Simulation summary

- a-SiO2 with F at an areal density of 4.1 × 10¹⁴ cm⁻², etch step (*O)2SiF2 + COF2(g) → (*O)SiF3 + *OCOF (COF2 breaking the Si-O back bond; once the site has reacted with 1 HF), Si site with initial bond lengths Si-F 1.56, 1.57 Å and Si-O 1.60, 1.60 Å, breaking the 1.60 Å bond, 1.45 nm² cell: transition-state theory on RPBE//r2SCAN+rVV10 (remark: r2SCAN+rVV10 missed its lab check on barriers; one patch of a glass that a learned potential made; one site of one small amorphous model; the surface is metastable, as it has a lower form) log10(r/s⁻¹) for barrier crossing per vacant site from the gas at 1 Torr and 25 °C -40.7, log10(r/s⁻¹) for barrier crossing per vacant site from the gas at 1 Torr and 250 °C -23.1, log10(r/s⁻¹) for barrier crossing per vacant site from the gas at 1 Torr and 600 °C -13.5
- beta-ZrF4 (-111), ligand transfer F* + SiCl2(CH3)2 → Cl* + SiFCl(CH3)2, which hands Cl to a top Zr atom (originally bonded to 6 F), A = 1.80 nm² per surface cell: transition-state theory on ωB97M-V//r2SCAN+rVV10 (remark: r2SCAN+rVV10 missed its lab check on barriers; the barrier may be largely the molecule's release from another site) log10(rate/s⁻¹) per free site, from the gas at 1 Torr and 150 °C -4.9, log10(rate/s⁻¹) per free site, from the gas at 1 Torr and 250 °C -3.9, log10(rate/s⁻¹) per free site, from the gas at 1 Torr and 350 °C -3.2, log10 k_ads→TS (s⁻¹) at 150 °C, adsorbed state as reactant -0.7, log10 k_ads→TS (s⁻¹) at 250 °C, adsorbed state as reactant 1.7, log10 k_ads→TS (s⁻¹) at 350 °C, adsorbed state as reactant 3.4